DFT results

| formula | space group | method | remark | result | experiment |
|---|---|---|---|---|---|
| Y3RuIr2In2Sn | Amm2 | r²SCAN | - | DOS at EF with SOC 0.67 per eV per atom | - |
| Ca2FePt4Ge3 | P-4m2 | r²SCAN | - | Ge 4p orbital occupancy per atom 3.2; centroid of the occupied Ge 4p PDOS (EF = 0) -3.91 eV | - |
| Cs2KTl3F6 | C2/m | r2SCAN with spin–orbit coupling | - | spin splitting of the valence band 0.00 meV; coefficient α of the SOC-induced valence-band spin splitting 0.00 eV Å; spin-orbit-induced spin splitting in the conduction band 0.00 meV; conduction-band spin-splitting constant α 0.00 eV Å | - |
| K2CaCeO4 | P2/m | r2SCAN with spin–orbit coupling | - | r2SCAN-calculated gap including spin-orbit effects 2.36 eV | - |
| Hf4Fe3Ru | P4/mmm | r²SCAN | - | product of resistivity and electron mean free path along the least favourable axis 54.4 ×10⁻¹⁶ Ω m² | - |
| Sm(IO3)3·2H2O | P-1 | r2SCAN+rVV10 | - | B/G ratio 1.64; longitudinal sound velocity vL 3.41 km/s; shear wave velocity 1.97 km/s; average elastic wave velocity vm 2.19 km/s; characteristic Debye temperature Θ 281 K; minimal lattice thermal conductivity (k_min) 0.76 W/m·K | - |
| CaIn | I4/mmm | r²SCAN | metallic, and in good metals electrons carry most of the heat | κe (Wiedemann–Franz, 300 K) 29 W/m·K; B/G ratio 1.59; longitudinal sound velocity vL 3.91 km/s; shear wave velocity 2.29 km/s; average elastic wave velocity vm 2.54 km/s; characteristic Debye temperature Θ 248 K; minimal lattice thermal conductivity (k_min) 0.51 W/m·K | - |
| Ag8ZnGa2 | C2/m | r²SCAN | - | average QTAIM atomic volume of Ag 17.4 Å3; average QTAIM atomic volume of Zn 13.9 Å3; average QTAIM atomic volume of Ga 15.4 Å3 | - |
| Bi3AuSe2 | P-3m1 | r2SCAN+rVV10 | - | 6s-projected local density of states at the Fermi level per eV per bismuth atom 0.029; 6p-projected local density of states at the Fermi level per eV per bismuth atom 0.51; 5d-projected local density of states at the Fermi level per eV per gold atom 0.068; 4p-projected local density of states at the Fermi level per eV per selenium atom 0.28 | - |
| Na2BaPbO4 | I-42m | r²SCAN | - | in-plane (ab) hole effective mass 5.2 m₀; hole effective mass along the c axis 1.7 m₀ | - |
| Y4Pd12In | Im-3m | r²SCAN | - | small-sphere absorption in water over the 400–700 nm range 14 μm²/μm³; small-sphere absorption in water over the 700–1350 nm range 4.3 μm²/μm³ | - |
| Ag2HgSiSe4 | I-42m | r2SCAN+rVV10 | - | Bader partial charge averaged over Ag sites 0.33 e; Bader partial charge averaged over Hg sites 0.46 e; Bader partial charge averaged over Si sites 2.18 e; Bader partial charge averaged over Se sites -0.83 e | - |
| Tb2Au2In | P4/mbm | r²SCAN | - | shortest Au–Au distance 2.88 Å; minimum Tb–Au interatomic distance 2.93 Å; minimum Au–In interatomic distance 3.12 Å | - |
| Rb2Hg2CrBr4 | I4/mmm | r2SCAN+rVV10 | - | in-plane (ab) hole effective mass 2.5 m₀; hole effective mass along the c axis 0.53 m₀ | - |
| Ba2Pt6ZnGe | C2/m | r²SCAN | - | wavelength of the reflectance dip 700 nm; reflectivity at the dip wavelength 48 % | - |
| La8CoPt2 | C2/m | r²SCAN | - | D(EF) 0.87 per eV per atom | - |
| Rh4CuAl3 | Pmmm | r²SCAN | - | minimum Rh–Al interatomic distance 2.53 Å; minimum Rh–Cu interatomic distance 2.57 Å | - |
| LaPt3Ga4 | P4/mmm | r²SCAN | - | Vzz at the La nucleus 12.4 ×10²¹ V/m²; EFG asymmetry parameter η at the La site 0.00; absolute value of the nuclear quadrupole coupling constant of lanthanum 61.8 MHz; frequency of the uppermost La NQR line 13.2 MHz; Vzz at the Ga nucleus -1.80 ×10²¹ V/m²; EFG asymmetry parameter η at the Ga site 0.45 | - |
| Gd2Ni3Si5 | Ibam | r²SCAN | - | C44 99.4 GPa; C55 87.7 GPa; C66 108 GPa | - |
| MoPt2-type CrNi2 | Immm | r²SCAN | metallic, and in good metals electrons carry most of the heat | B/G ratio 1.75; longitudinal sound velocity vL 6.16 km/s; shear wave velocity 3.51 km/s; average elastic wave velocity vm 3.90 km/s; characteristic Debye temperature Θ 520 K; minimal lattice thermal conductivity (k_min) 1.5 W/m·K | - |
| Ni2BeSi2 | P-3m1 | r²SCAN | - | ε2^inter(0.5 eV) 17; ε2^inter(0.75 eV) 16; ε2^inter(1 eV) 13; ε2^inter(1.25 eV) 11; ε2^inter(1.5 eV) 11; ε2^inter(2 eV) 12 | - |
| Fe2TiO4 (iron orthotitanate) | C2/c | HSE06 | - | largest absolute integrated magnetization in any Fe atomic sphere 3.45 Bohr magnetons | Fe2TiO4 (phase not stated): ordered moment 4.2 μB (for Fe, 4.2 K) |
| Ba2CuAg | Amm2 | r²SCAN | - | spectral width of the hyperbolic regime 0.00 eV; interband ε2 averaged over 800–2500 nm 25 | - |
| LaPt2Cu | R-3m | r²SCAN | - | average QTAIM atomic volume of La 21.0 Å3; average QTAIM atomic volume of Pt 23.1 Å3; average QTAIM atomic volume of Cu 13.7 Å3 | - |